Calculated properties

r²SCAN gives the oxygen vacancy complexed with NH in the vicinity of the SiO2/InGaZnO4 interface (both amorphous, model 2) (at a depth of 5.7 Å in amorphous SiO2 from interface 2) (remark: one site in one model; this method missed its lab check) a N-H bond length (charge state 0) of 1.008 Å, a harmonic N-H stretch wavenumber (charge state 0) of 3604 cm-1, an anharmonic N-H stretch wavenumber (charge state 0) of 3464 cm-1, a harmonic N-D stretch wavenumber (charge state 0) of 2633 cm-1 and an anharmonic N-D stretch wavenumber (charge state 0) of 2558 cm-1.

ωB97X-D3(BJ) predicts that gaseous N2H2 (name: diazene) has a N-H bond length of 1.032 Å and a N-N distance of 1.233 Å.

r²SCAN predicts that an O vacancy with added NH near the interface of amorphous Al2O3 on amorphous InGaZn4O7 (0.2 Å into the amorphous Al2O3 from interface 1) (remark: one site in one model; this method missed its lab check) has a N-H bond length (charge state 0) of 1.007 Å, a harmonic N-H stretch wavenumber (charge state 0) of 3584 cm-1, an anharmonic N-H stretch wavenumber (charge state 0) of 3434 cm-1, a harmonic N-D stretch wavenumber (charge state 0) of 2619 cm-1 and an anharmonic N-D stretch wavenumber (charge state 0) of 2538 cm-1.